First-principles data

crystal & system & theory & remark & Bader charge of the attacked As [e] & Bader charge of the leaving As [e] & Bader charge of the molecule's O [e] & Bader charge of the transferred H [e] \\
\hline
amorphous As2Se3 & reaction As-As + H2O → As-OH + H-As of one molecule with one As-As bond, at one 2.57 Å bond picked for a low transition state and for a low product, with the attacked As bonded to 2 Se and 1 As, and the leaving As to 2 Se and 1 As at angles of 97° and 98° to the bond, with the molecule beside it, before it reacts & r2SCAN+rVV10 & a learned potential made the glass & 0.31 & 0.36 & -1.27 & 0.62 \\